Computed values

AgZnCdAlS4 (I-4) / DFT-LDA / CBM effective mass: 0.17 mₑ
Sr2PtAuAl12 (I4/mmm) / PET-MAD-S 1.6 (machine-learned potential) / bulk modulus B: 78 GPa
Cs4BeAsP (R3m) / DFT-LDA / total (electronic + ionic) dielectric constant: 9.3
ordered Sr0.25Ca0.75PdP (Pmm2) / WC / computed energy band gap: 0.00 eV
MoFeRhNi(100) surface (I-4m2), thickness t = 3.6 Å / GGA-PBEsol / computed energy band gap: 0.00 eV
ordered Cd0.75Zn0.25S0.75Se0.25(010) surface (Cm), thickness t = 6.1 Å / HSE / mean nearest-neighbour distance: 2.418 Å / z_max − z_min of the slab's atomic positions: 4.578 Å / min. internuclear distance: 2.265 Å
Zn4SeTe3 (P3m1) / TASK / computed largest Eg near the Fermi energy: 1.924 eV / computed E_LUMO − E_HOMO: 1.924 eV
ordered Mg0.5Zn0.5Se(100) surface (Pmn2_1), thickness t = 6.1 Å / r²SCAN / IP: 6.10 eV
Pb2As3O6Br (P2_1/m), silicon incorporated on the arsenic sublattice (site 1 of 3), 1 of 12 replaced / r²SCAN (remark: doubtful: differences from other cells or methods may come from unequal k-meshes, smearings or other settings) / highest spin moment of any atom: 0.144 Bohr magnetons
FeGa3 (P42/mnm), Rh substituting for Ga (2-fold site), 1 in 24 / DFT-LDA (remark: doubtful: the moment doesn't fit the electron count, so bands are partly filled on this k-mesh) / total spin magnetic moment of the cell: 1.686 Bohr magnetons / highest spin moment of any atom: 0.538 Bohr magnetons
MnNi5, (10-10) thin film, thickness ≈ 7 Å, indexed as {11-20} in the underlying hexagonal cell, Pd substituted for the outermost Ni / vdW-DF-cx / computed energy band gap: 0.00 eV
MoFe4 (I4/mmm), (001) surface, 14.5 Å film / r²SCAN / electronic density of states near the Fermi level (within about 0.2 eV): 0.782 states/eV per atom / spin polarisation of the electronic states near the Fermi level: -22.12 % / highest spin moment of any atom: 3.222 Bohr magnetons
Zr5Ag(101) surface (P4/mmm), thickness t = 12.2 Å / r²SCAN / workfunction: 3.38 eV
SrMn2Sb2 (P-3m1) / GGA-PBEsol / highest spin moment of any atom: 3.768 Bohr magnetons
AlB5P5As (Pm), neutral vacancy on the phosphorus sublattice (site 2 of 5), pure-element reservoirs, 24-atom supercell / revTPSS (remark: doubtful: it includes the strain energy of another functional's geometry) / energy of formation: 4.47 eV
ordered Ba1.5Sr0.5Si3 (Amm2) / HSE (remark: doubtful: it includes the strain energy of another functional's geometry) / excess enthalpy over a mechanical mixture of Cmcm Sr2Si3 and Cmcm Ba2Si3: -1.252 meV/atom
Ba3Nb2TiO9 (P-3m1), neutral vacancy on the niobium sublattice, supercell of 30 atoms / r²SCAN / electronic density of states near the Fermi level (within about 0.4 eV): 0.478 states/eV per atom
WMoIrAg(100) surface (Pmma), thickness t = 8.9 Å / r²SCAN / mean nearest-neighbour distance: 2.599 Å / z_max − z_min of the slab's atomic positions: 7.996 Å / min. internuclear distance: 2.400 Å
Tl2PdFBr3 (Amm2), sulfur incorporated on the bromine sublattice (site 1 of 2), 1 of 12 replaced / rVV10 (remark: doubtful: the moment doesn't fit the electron count, so bands are partly filled on this k-mesh) / total spin magnetic moment of the cell: 0.631 Bohr magnetons / highest spin moment of any atom: 0.236 Bohr magnetons
Pt7AlGe2(100) surface (I4/mmm), thickness t = 7.9 Å / GGA-PBEsol / electronic density of states near the Fermi level (within about 0.2 eV): 0.558 states/eV per atom
LiBa2CuP2 (P-6m2) / HLE16 / CBM effective mass: 0.54 mₑ
1T-TiS2 (P-3m1), Fe substituting for Ti, 25% Fe / PBE0 (remark: doubtful: the run may have ended in a false, metastable or unconverged electronic or spin state) / computed E_LUMO − E_HOMO: 0.000 eV / total spin magnetic moment of the cell: 2 Bohr magnetons / highest spin moment of any atom: 2.683 Bohr magnetons
Sc2ZrAl6 (P6/mmm), neutral aluminum-on-scandium antisite, supercell of 54 atoms / HISS / electronic density of states near the Fermi level (within about 0.4 eV): 0.286 states/eV per atom
La4InGa2 (R-3m) / PET-OMat-S (machine-learned potential) / bulk modulus B: 41 GPa